First-principles data

metal–ferroelectric–metal stack (P4mm BaTiO$_{3}$ (001) film, NiAl (001) electrodes with Ni termination, short-circuited), 17 cation planes thick, ending in BaO, CsCl-type NiAl strained to fit the film, abrupt single-domain model, at the interface that the polarization points away from
functional: r²SCAN+rVV10
remark: not checked against measurements
out-of-plane separation Δz between the film's outermost cations and the electrode's terminating plane: 2.42 Å
buckling of the first electrode layer: 0.38 Å
areal charge density σ of the nearer electrode half from Bader analysis: 0.86 e/nm²
mean Bader charge q$_{Bader}$ of the film's outermost O: -1.29 e
maximum protrusion of film oxygen beyond the film's outermost cations: 0.28 Å

NH$_{2}$/NH-terminated amorphous Si$_{3}$N$_{4}$ (4.3 NH$_{2}$/nm², 4.3 NH/nm²), reaction NH2* + aniline → NHPh* + NH3, simulation cell cross-section 1.16 nm²
functional: rev-vdW-DF2//r²SCAN+rVV10
remark: r2SCAN+rVV10 missed its lab check on barriers; its edge-sharing tetrahedra may be unusually reactive; one patch of a glass that a learned potential made; the adsorbed and transition states count from slightly different forms of the surface; the slab has a lower form
surface reaction barrier starting from the adsorbed state: 1.72 eV

exchange reaction TiF$_{4}$(g) + Al(CH$_{3}$)$_{2}$Cl(g) → TiClF$_{3}$(g) + Al(CH$_{3}$)$_{2}$F(g)
functional: CCSD(T)//ωB97X-D3(BJ)
remark: not checked against measurements
molar reaction enthalpy Δ$_{r}$H at T = 298 K: -1.5 kJ/mol

thermal ALD Ru on Ru(0001), pulse sequence [RuCl₂(CO)₃]2 → SiH₄, doses: 10 Pa for 2 s then 100 Pa for 10 s, with 5 s purges
functional: a mean-field microkinetic model on rev-vdW-DF2 (worse than guessing on published processes)
remark: this model missed its lab check; the model has no sink for the precursor's carbon, so any that stays limits growth; some by-products' volatility is assumed; by-products leave only because the model's crowding weakens their binding; self-limited growth
net GPC (Ru, 200 °C): 23 atoms/nm²
net GPC (Ru, 300 °C): 23 atoms/nm²

VCp2 adsorbed on α-cristobalite SiO2(101) with 4.9 single silanols per nm², molecularly adsorbed at 0.61 per nm²
functional: RPBE-D3//r²SCAN+rVV10
remark: the same calculation in r2SCAN+rVV10 missed its lab check
energy of adsorption, negative when adsorption is favorable: -0.63 eV

6.25 cat.% Ce-doped tetragonal HfO$_{2}$ (P42/nmc), dopants filling adjacent cation planes in turn normal to the polar-phase b axis, unstrained Hf$_{30}$Ce$_{2}$O$_{64}$ supercell
functional: r²SCAN
remark: the same calculation in r2SCAN+rVV10 missed its lab check
ΔE vs. Pca2_1: 71.8 meV per formula unit

Ca$_{2}$Cu$_{2}$Ga (Immm), r2SCAN-optimized geometry with lattice parameters a < b < c
functional: r²SCAN
specific Sharvin conductance, (001) plane: 0.222 ×10¹⁵ S/m²
specific Sharvin conductance, (100) plane: 0.557 ×10¹⁵ S/m²
specific Sharvin conductance, (010) plane: 0.439 ×10¹⁵ S/m²
specific Sharvin conductance, (110) plane: 0.563 ×10¹⁵ S/m²
specific Sharvin conductance, (101) plane: 0.532 ×10¹⁵ S/m²
specific Sharvin conductance, (011) plane: 0.393 ×10¹⁵ S/m²

fluorinated (0001) surface of wurtzite ZnO (initial bridging F coverage 5.6 nm⁻²) at an adsorbed HF coverage of 0.9 nm⁻², 1.08 nm^2 surface supercell
functional: r²SCAN+rVV10
remark: a rebuilt layer, which a real surface needn't reach; the polar slab has an unscreened field
modification-induced vacuum level shift, measured against the potential deep inside the slab: -0.24 eV

SiH3F adsorbed on Si-terminated NiSi2(111)
functional: optB88-vdW//rev-vdW-DF2
remark: the same calculation in rev-vdW-DF2 missed its lab check on binding energies
harmonic Gibbs free energy of adsorption at 10 Pa and 200 °C: 0.76 eV
harmonic Gibbs free energy of adsorption at 10 Pa and 300 °C: 0.97 eV
harmonic Gibbs free energy of adsorption at 10 Pa and 400 °C: 1.17 eV

bare monoclinic HfO2(-111), ordered monolayer of the phosphonic acid C6H6F9O3P (R-PO(OH)2 → RPO3H* + H*, R = 1H,1H,2H,2H-perfluorohexyl, H* on a surface anion), 3.44 molecules per nm², 3 per cell
functional: BEEF-vdW on rev-vdW-DF2 geometries
remark: this kind of calculation missed its lab check; such changes were mostly too negative
coating-induced work function change Δφ from the vacuum level shift under flat-band conditions: 0.18 eV

H_i in amorphous InGaZnO$_{4}$ with a low mass density of 5.24 g/cm³, mean of 4 sites, each with 1 Ga nearest neighbours
functional: HSE
remark: a learned potential made the glass; not checked against measurements; in r2SCAN it would probably ionise first at some sites; a larger cell would probably lower r2SCAN's barrier at some sites
smallest single-jump barrier for metal-bonded H to form a hydroxyl group, charge state -1: 1.30 eV

AlN(0001) with 3/4 ML NH$_{2}$ and 1/4 ML NH$_{3}$ on the top-layer Al atoms, reaction N-H* + HfI4 → N-HfI3* + HI, 10 Pa gas pressure, 1.00 nm² cell
functional: transition-state theory on r²SCAN+rVV10
remark: this method missed its lab check on sticking probabilities; the adsorbed by-product has given its proton to another atom; the polar slab has an unscreened field
log10 of the net turnover frequency in s⁻¹ at 150 °C, neglecting competing reactions: 4.0
log10 of the net turnover frequency in s⁻¹ at 250 °C, neglecting competing reactions: 3.9
log10 of the net turnover frequency in s⁻¹ at 350 °C, neglecting competing reactions: 3.9
log10 of the net turnover frequency in s⁻¹ at 450 °C, neglecting competing reactions: 3.9

a-InGaZnO (In:Ga:Zn = 1:1:2), O atom (bonded to 1 In, 1 Ga and 1 Zn; 3.00 Å from the defect) at an O vacancy holding one H (charge +1; as H on metal; the missing O was bonded to 2 Ga and 1 Zn; nearest metals Ga at 1.7 Å, Ga at 1.9 Å, Zn at 2.0 Å, In at 3.2 Å and Zn at 3.4 Å)
functional: r²SCAN
remark: not checked against measurements; a learned potential made the glass; without the cell's charged background, about 0.2 eV higher per unit of positive charge; with the core hole its sign may differ
initial-state O 1s core-level binding energy shift relative to the O average in the defect-free film: -0.05 eV
O 1s BE shift (initial state only, same atom, defective minus pristine): 0.14 eV

gaseous Ta(NEt2)⁺, quartet, rearranged, cation of: (diethylamido)tantalum
functional: ωB97M-V//ωB97X-D3(BJ)
remark: the doublet is spin-contaminated, so the true gap may differ much; a ground state's spin is unsure
electronic energy of the doublet relative to the quartet: 0.05 eV

dissociation of adsorbed CoH(PF$_{2}$)(PF$_{3}$)$_{2}$ into adsorbed Co(PF$_{2}$)(PF$_{3}$)$_{2}$ and H on the Al/Co-terminated CoAl(110) surface
functional: RPBE//rev-vdW-DF2
remark: this method puts whole depositions too far uphill; the program warned about an electronic state
ΔE$_{r}$ (each adsorbed species calculated separately): -0.20 eV

(111) face of bare copper, ordered monolayer of the sulfonic acid C18H38O3S (R-SO3H → RSO3* + ½ H2, R = octadecyl), 3.64 molecules/nm², 1 per cell
functional: rev-vdW-DF2
total number of gauche linkages in the tails: 0 per cell
average number of bonds formed with the substrate: 2 per molecule
mean bond length between adsorbate O and surface Cu: 2.01 Å